crystal & case & functional & remark & initial-state contribution to the Zn 1s binding energy shift from the average over Zn atoms in the defect-free film [eV] & initial-state ΔBE(Zn 1s) vs. the same atom without the defect [eV] \\
\hline
amorphous In-Ga-Zn oxide (In:Ga:Zn = 1:3:6) & Zn atom (bonded to 4 O; 1.85 Å from the defect) at an O vacancy (charge 0; the missing O was bonded to 1 Ga and 3 Zn; nearest metals Ga at 1.4 Å, Zn at 1.7 Å, Zn at 1.8 Å, Zn at 2.5 Å and Zn at 3.5 Å) & r²SCAN & not checked against measurements; a learned potential made the glass; with the core hole its sign may differ & 0.74 & 0.51 \\
In-Ga-Zn oxide (amorphous, 5:1:3 metal atomic ratio) & Zn atom (bonded to 4 O; 2.68 Å from the defect) at interstitial H (charge -1; as H on metal; nearest metals In at 1.8 Å, In at 1.9 Å, Zn at 2.7 Å, Zn at 3.4 Å and In at 3.4 Å) & r²SCAN & not checked against measurements; a learned potential made the glass; usually not the lowest form at this charge; includes a lasting rearrangement of the glass; without the cell's charged background, about 0.2 eV higher per unit of positive charge; with the core hole its sign may differ & 0.01 & -0.17 \\
In-Zn-O in the amorphous phase (In:Zn at. ratio 1:5) & Zn atom (with a share of the trapped electrons; neighbours O at 2.01, 2.08 and 2.15 Å; nearest metal In at 2.61 Å; 5.16 Å from the defect) at interstitial H (charge -1; as a hydroxyl; nearest metals Zn at 2.3 Å, Zn at 2.5 Å, Zn at 2.5 Å, Zn at 2.5 Å and In at 2.8 Å) & r²SCAN & not checked against measurements; a learned potential made the glass; it may ionize in a larger cell; metals trap two of the electrons, and in HSE06 such forms are almost never as stable as charge +1; includes a lasting rearrangement of the glass; without the cell's charged background, about 0.2 eV higher per unit of positive charge; with the core hole its sign may differ & 0.90 & 0.58 \\
Ga-Zn-O in the amorphous phase (Ga:Zn at. ratio 1:5) & Zn atom (bonded to 4 O; 3.25 Å from the defect) at an O vacancy (charge 0; the missing O was bonded to 4 Zn; nearest metals Zn at 1.5 Å, Zn at 1.8 Å, Zn at 1.9 Å, Zn at 2.5 Å and Zn at 3.3 Å) & r²SCAN & not checked against measurements; a learned potential made the glass; with the core hole its sign may differ & 0.29 & 0.21 \\
In-Zn-O in the amorphous phase (In:Zn at. ratio 1:3) & Zn atom (bonded to 4 O; 3.55 Å from the defect) at an O vacancy holding two H (charge +2; as one H on metal and a hydroxyl; the missing O was bonded to 3 In and 1 Zn; nearest metals Zn at 1.7 Å, In at 2.0 Å, In at 2.6 Å, In at 3.0 Å and In at 3.6 Å) & r²SCAN & not checked against measurements; a learned potential made the glass; without the cell's charged background, about 0.2 eV higher per unit of positive charge; with the core hole its sign may differ & -0.17 & -0.03 \\
In-Zn-O in the amorphous phase (In:Zn at. ratio 1:2) & Zn atom (bonded to 4 O; 2.67 Å from the defect) at interstitial H (charge +1; as a hydroxyl; nearest metals Zn at 2.5 Å, Zn at 2.6 Å, Zn at 2.6 Å, Zn at 2.7 Å and Zn at 2.9 Å) & r²SCAN & not checked against measurements; a learned potential made the glass; without the cell's charged background, about 0.2 eV higher per unit of positive charge; with the core hole its sign may differ & 0.27 & 0.18 \\
amorphous Ga-Zn oxide (Ga:Zn = 1:2) & Zn atom (bonded to 5 O; 3.90 Å from the defect) at an O vacancy holding one H (charge +1; as H on metal; the missing O was bonded to 1 Ga and 3 Zn; nearest metals Ga at 1.7 Å, Zn at 2.2 Å, Zn at 2.3 Å, Zn at 2.6 Å and Zn at 3.4 Å) & r²SCAN & not checked against measurements; a learned potential made the glass; without the cell's charged background, about 0.2 eV higher per unit of positive charge; with the core hole its sign may differ & 0.02 & 0.04 \\
In-Ga-Zn oxide (amorphous, 2:1:3 metal atomic ratio) & Zn atom (bonded to 4 O; to 5 O without the defect; 2.53 Å from the defect) at an O vacancy (charge +2; the missing O was bonded to 2 Ga and 2 Zn; nearest metals Ga at 1.9 Å, Zn at 2.4 Å, Ga at 2.4 Å, Zn at 2.5 Å and Zn at 3.6 Å) & r²SCAN & not checked against measurements; a learned potential made the glass; includes a lasting rearrangement of the glass; without the cell's charged background, about 0.2 eV higher per unit of positive charge; with the core hole its sign may differ & -0.30 & 0.28 \\